[r2SCAN+rVV10] ordered LaSb0.75As0.25 (No. 221), (110) facet: surface energy = 0.97 J/m2
[r2SCAN+rVV10] stannite Cu2HgSiTe4, (001) facet (remark: may be polar): surface energy = 0.92 J/m2
[r2SCAN] Mn3NiSi (No. 198), (111) facet: surface energy = 1.85 J/m2
[r2SCAN+U+rVV10] Fr4MnCl6 (No. 167), (12-32) facet, without spin polarization: surface energy = 0.26 J/m2
[r2SCAN] Ti12Cr12C5 (No. 216), (111) facet: surface energy = 1.94 J/m2
[r2SCAN+rVV10] Nb4Fe4CoSb4 (P-43m), (110) surface: surface energy = 1.86 J/m2
[r2SCAN] Ta6ReAu (No. 200), (100) facet: surface energy = 2.87 J/m2
[PBEsol] Mg2ScTi2VN6 (No. 156), (01-13) facet: surface energy = 1.48 J/m2
[PBEsol] Ni5Pd2Cu (No. 123), (103) facet: surface energy = 2.04 J/m2
[r2SCAN] ScTaCo6 (No. 225), (211) facet: surface energy = 2.17 J/m2
[r2SCAN+U] LuCuO3 (Cmc21), (100) surface: surface energy = 1.03 J/m2
[r2SCAN] tetragonal scheelite BiVO4, (114) facet (remark: perhaps lowered by a distortion): surface energy = 0.49 J/m2